First-principles data

[HISS] interstitial hydrogen near the interface between Si4O5N2 and Si(001), bonded to 1 N (charge +1) or 1 Si (charge -1), 0.9 Å into Si from interface 2 (remark: one site in one model; its depth differs with its charge; the same calculation in HSE06 missed its lab check): effective correlation energy U (negative for negative-U behavior), charge state 0 = -0.53 eV
[r²SCAN+rVV10//rev-vdW-DF2] zincblende AlP in F-43m, #216 (remark: not checked against measurements; has imaginary modes): ΔE_f (from solid Al and black phosphorus) = -0.73 eV per atom
[HSE06 ΔSCF on r²SCAN geometries] α-Al2O3 in R-3c, F on O's site, charge +1, atom: Al with 5 O at 1.83 to 1.95 Å and 1 F at 1.94 Å, 1.9 Å from the defect (remark: such values missed their lab check, which had only other elements): Al 2p XPS chemical shift relative to the defect-free host = 0.79 eV
[DFT-LDA] polar orthorhombic (Pca21) Hf0.5Zr0.5O2 with Y on 3.12% of the cation sites and Ta on 3.12% of the cation sites, stress-free, one quasi-random Hf15Zr15YTaO64 cell, uniform polarization reversal with oxygen crossing the cation planes, through Pbcm (remark: not checked against measurements): ferroelectric switching energy barrier = 145.4 meV per formula unit, energy of the switched state referenced to the as-built state, dopants staying on the same sites = 0.4 meV per formula unit, spontaneous polarisation along c, taken as half the switched charge = 66.8 μC/cm²
[B2GP-PLYP-D3(BJ)//ωB97X-D3(BJ)] gas-phase ion-pair formation e⁻ + Ta(NtBu) → Ta⁻ + NtBu⁺ (rearranged) + e⁻ (remark: not checked against measurements; an atom's spin-orbit lowering may be too small): 0 K thermochemical threshold energy = 12.25 eV
[ωB97M-V//ωB97X-D3(BJ)] Cl atom loss from the rearranged gas-phase TeO2Cl⁺ ion to give TeO2⁺ (remark: not checked against measurements): dissociation energy at 0 K = 2.55 eV
[r²SCAN+rVV10] PH3/C54-TiSi2(001) adsorption system with a bare substrate, molecular adsorbate, areal density 0.64 nm⁻² (remark: not checked against measurements; the thin slab distorts; the surface is metastable, as it has a lower form; at best metastable, as a reacted form is lower in r2SCAN+rVV10): E_ads (negative for stable adsorption) = -1.13 eV
[HSE06 hybrid DFT] regular network Zn-O bond near the interface of a-InGaZn4O7 with an a-HfO2 overlayer, 0.2 Å into the amorphous HfO2 from interface 1, total charge 0, reaction: among the atoms of Zn-O + H2O, a step that breaks O-Hf and O-H and forms Ga-O, Zn-O, Zn-O, O-Hf and O-H (remark: one path at one site in one model; a more direct path may be much lower; an end point may not be fully relaxed; not checked against measurements): apparent reaction barrier measured from the isolated neutral site and gaseous H2O = 0.82 eV
[ωB97M-V//ωB97X-D3(BJ)] ligand-transfer intermediate in the gas-phase reaction WOCl4 + Al(CH3)3 → WO(CH3)Cl3 + Al(CH3)2Cl, 2S+1 = 1, both reactant-side and product-side bonds present (remark: not checked against measurements): relative enthalpy at 298 K (vs. separated reactants) = -42.8 kJ/mol
[r²SCAN+rVV10] amorphous HfO2 with 6.7 OH per nm², reaction PH2(tBu) → C4H10P* + H* (by P-H scission, with the H going to the surface's O; PH2(tBu) = (tert-butyl)phosphine), 1.19 nm² cell (remark: one patch of a glass that a learned potential made; other bonds change too): d_TS(H–O) of the bond formed in the reaction = 1.18 Å, d_TS(P–Hf) of the bond formed in the reaction = 2.79 Å, P–H separation at the saddle point for the bond that breaks = 1.84 Å, lower limit of the transition-state imaginary frequency = 565 cm-1
[DFT (PBEsol)] RuAl in Pm-3m, #221, chlorine atoms randomly occupying ruthenium lattice sites, defect-to-lattice-site ratio 2.8:100, corresponding to 6% of the ruthenium positions: typical nearest-neighbour Cl–Cl separation = 5.51 Å, typical distance d(Cl–Ru) to the closest Ru atom = 2.55 Å, typical distance d(Cl–Al) to the closest Al atom = 2.39 Å, typical nearest-neighbour Ru–Ru separation = 2.94 Å, typical distance d(Ru–Al) to the closest Al atom = 2.52 Å, typical nearest-neighbour Al–Al separation = 2.87 Å
[r²SCAN-D4/SMD//B3LYP-D4] wet-chemical oxidation of the Ge–Ge bond in the germanium model GeH(GeH3)F-GeH3 with aqueous H2O2 as the oxidant, stepwise oxidative pathway, 1 M etchant, 3 added explicit waters (remark: this method missed its lab check; in ωB97M-V/SMD it lies below a neighboring minimum, so is no barrier from that side): ΔG_TS1 vs. isolated reactants (Ge–O bond making plus 2 H transfers, T = 25 °C) = 50.9 kJ/mol
[CCSD(T) with measured sublimation enthalpies and rev-vdW-DF2's formation energy of the solid] reaction Mo(C6H6)2(g) + 2 SiH3CH3(g) → MoSi2(s) + 2 C6H6(g) + C2H2(g) + 5 H2(g): reaction enthalpy at 298 K = -0.06 eV
[r²SCAN molecular dynamics] Si3N4, recoiling N atom, β-Si3N4 structure, off the threefold axes, bonded to 3 Si, 182-atom cell at 0 K, kicked about 3° off [11-20], 60° from pointing at a bonded neighbour, on a line that passes 1.4 Å from the N atom 2.5 Å ahead (remark: not checked against measurements): stored energy of the relaxed damage for a recoil energy of 24.8 eV = 10.14 eV
[r²SCAN+rVV10 + harmonic transition-state theory] O vacancy near the interface of amorphous HfO2 on monolayer WSe2, 2.0 Å into the amorphous HfO2 from interface 1, total charge +2, reaction: H in the O vacancy + H on a nearby anion → the vacancy + H2 (remark: one path at one site in one model; only H's modes are counted; no tunnelling; not checked against measurements): ratio of reverse rate constants for H and D, k_r(H)/k_r(D), at 125 °C = 2.5, ratio of reverse rate constants for H and D, k_r(H)/k_r(D), at 400 °C = 2.1
[r²SCAN-D4//ωB97X-D3(BJ)] gaseous Zn(iPr), name: isopropylzinc (remark: not checked against measurements): ionization energy without geometry relaxation = 6.97 eV, adiabatic ionization potential = 6.83 eV, VEA = 0.62 eV, adiabatic electron affinity = 0.70 eV, E(neutral) − E(anion) at the anion's equilibrium geometry = 0.75 eV
[ωB97M-V//ωB97X-D3(BJ)] gaseous ZnFBr, name: bromofluorozinc: ΔE for cation relaxation from the neutral equilibrium structure = -0.11 eV, energy of the optimised anion relative to the vertically formed anion = -0.78 eV
[HSE06 hybrid DFT] wurtzite AlN in P6_3mc, #186, palladium dopant on an aluminum site (remark: less sure for a partly filled d or f shell; the host's gap may be too narrow): (−3/−2) triple acceptor level above the valence band = 4.37 eV, (−3/−2) triple acceptor level below the conduction band = 1.23 eV
[r²SCAN+rVV10] amorphous TiO2 with 4.1 OH per nm², reaction O-H* + HfCl4 → O-HfCl3* + HCl at a full inhibitor layer of butylphosphonic acid (bound by BuPO3H2 + OH* → PC4H10O3* + H2O; 3.4 per nm²), 1.46 nm² cell (remark: not checked against measurements; a surface atom is drawn up, over an unknown barrier; from a constrained structure, not a true saddle; one patch of a glass that a learned potential made): ΔE‡ relative to the separated reactants = 1.59 eV, activation energy E_a referenced to the adsorbed state = 3.20 eV, shift of the transition-state energy by the inhibitor, inhibited less uninhibited surface, each at its best site = 3.06 eV
[transition-state theory on r²SCAN+rVV10] a-SiO2 with a surface OH coverage of 4.1 per nm², reaction [C7H17NO2Si]H* + MoCl5 → [C7H17NO2Si]MoCl4* + HCl at a full inhibitor layer of (3-aminopropyl)triethoxysilane (bound by APTES + H* → SiC7H18NO2* + C2H6O; 1.4 per nm²), less one molecule per cell,, cell footprint 1.45 nm², gas pressure set to 10 Pa (remark: not checked against measurements; an unconfirmed saddle; one patch of a glass that a learned potential made; the slab has a lower form; with estimated vibrations): log10 of the first-order pre-exponential factor for reaction of the adsorbed species in s⁻¹ at 400 °C = 13.2, log10(k/s⁻¹) from the adsorbed state at 400 °C = 1.9
[r²SCAN-D4/SMD//B3LYP-D4] wet-etch step in which aqueous NH2OH, reacting through its O, breaks the Mo-O bond of MoO2(OH)-OMoO2OH (cluster model for MoO3), explicit solvation by 3 further H2O, 1 mol dm⁻³ etchant, mechanism in which the metal first coordinates the new ligand (remark: this method missed its lab check; in ωB97M-V/SMD it lies below a neighboring minimum, so is no barrier from that side; includes the metal's uptake of water; the metal may hold too few waters; forms with a further bridge, which can be much lower, were left out): Gibbs free energy of TS2 (Mo–O bond cleavage with H transfer) relative to the separated reactants at 25 °C = -4.0 kJ/mol
[ωB97M-V//ωB97X-D3(BJ)] gas-phase dissociative electron attachment e⁻ + nPrOH → CH3CH2CHOH⁻ + H, parent molecule: 1-propanol (remark: not checked against measurements): 0 K thermochemical threshold energy = 4.12 eV
[one-shot HSE06 on r²SCAN+rVV10 orbitals and geometries] M-phase (P21/c) ZrO2 (001) film with 12 layers of metal ions and vacuum on both sides, before adsorption (remark: not checked against measurements; the k-mesh can miss a band edge): VBM depth below the mean vacuum level of the two faces = 8.07 eV, E_vac − E_CBM averaged over both faces = 2.98 eV, calculated E_gap (counting any surface states) = 5.10 eV
[LAK with a full core hole on r²SCAN geometries] a-InGaZnO4 (cooling rate 3 K/ps), O atom (neighbours Ga at 1.80 Å (which has 4 O), Zn at 1.96 Å (4 O), In at 2.16 Å (5 O)), non-defective cell, melt-quench realization 1, spectrum broadened by 1 eV, photon energies calibrated using the experimental ZnO peak (remark: such values missed their lab check; a learned potential made the glass): E_onset (O K-edge, σ = 0.25 Mb) = 531.68 eV, O K-edge absorption centroid position in the 528–548 eV window = 538.61 eV, oxygen K-edge absorption peak energy (1st of 6 peaks) = 533.2 eV, E_peak (O K-edge XAS, 2nd of 6 peaks) = 534.9 eV, O K-edge XANES peak position (peak 3 of 6) = 537.2 eV, O K-edge XAS peak position (4th of 6 peaks) = 543.5 eV
[CCSD(T)//ωB97X-D3(BJ)] gas-phase ion-pair formation e⁻ + GaH2(NHMe) → GaH(NHMe)⁺ + H⁻ + e⁻ (remark: not checked against measurements): 0 K thermochemical threshold energy = 9.46 eV
[r²SCAN+rVV10] (2×1)-O/Mo(110) with 1/2 ML of O at 3-fold sites, reaction Hf(NMe2)4 → C8H23HfN4* + H* (by C-H scission, on the surface's metal atoms; Hf(NMe2)4 = tetrakis(dimethylamido)hafnium), A = 1.12 nm² per cell (remark: crowded by its periodic images; other bonds change too): C–H separation at the saddle point for the bond that breaks = 1.63 Å, lower limit of the transition-state imaginary frequency = 682 cm-1
[HISS] W in place of Ga with additional H near the interface of amorphous SiO2 atop amorphous InGaZnO4 in model 2, distance from interface 1 into the amorphous InGaZnO4: 2.5 Å (remark: one site in one model; includes a wider rearrangement of the stack; the passivant doesn't stay bonded at the defect; its depth differs with its charge; not checked against measurements): E_bind of H (isolated-atom reference, positive = stable against loss of the atom), E_F at the amorphous InGaZnO4 CBM = 3.16 eV
[optB88-vdW//rev-vdW-DF2] reaction Ti(N(CH3)2)(NH3)* → Ti(N(CH3)2)* + NH3* on N/Ti-terminated TiN(100) (remark: this method puts whole depositions too far uphill): reaction energy at infinite separation of the adsorbed species = 0.37 eV
[r²SCAN+rVV10] hydroxylated β-Ga2O3(010), with 5.8 terminal OH and 5.8 bridging OH per nm², band of the bend of OH bonded to two Ga (mixed with the bend of OH bonded to Ga; the 4th highest in wavenumber of 6 such; 2 modes per cell), 1.4 nm² cell (remark: noisy force constants): relative weight of the specified vibration in the band = 74 %
[harmonic transition-state theory on r²SCAN+rVV10//rev-vdW-DF2] RhH(PF3)4* → RhH(PF3)3* + PF3* on Si-terminated RhSi(011) (MnP type, lattice parameters b < a < c) (remark: the same calculation in rev-vdW-DF2 missed its lab check on barriers): log10 of the rate constant of the forward reaction in s⁻¹ at 200 °C = 7.4, log10 of the rate constant of the forward reaction in s⁻¹ at 300 °C = 8.3, log10 of the rate constant of the forward reaction in s⁻¹ at 400 °C = 8.9, common logarithm of the rate constant of the back reaction in s⁻¹ per site, at 300 °C and unit coverages = -14.0, log10 of the reaction probability per gas-surface collision at 300 °C = -2.6
[TASK on r²SCAN geometries] SnO2:Pb (P42/mnm, 4.17% of the Sn sublattice, [Pb] = 1.1×10²¹ cm⁻³), without spin-orbit coupling, periodic arrangement of neutral dopant atoms, undoped bulk r2SCAN cell dimensions (remark: not checked against measurements): no. of free carriers per dopant (host conduction or valence band) = 0.00
[RPBE//rev-vdW-DF2] the reaction RhF6* → RhF5* + F* on Al/Rh-terminated RhAl(110) precovered with 11.9 H per nm², 1.01 nm² cell (remark: only an estimate, as no saddle converged; a reactant or product has no intact minimum): transition-state level on the energy profile, with the gas-phase reactant as zero = -5.30 eV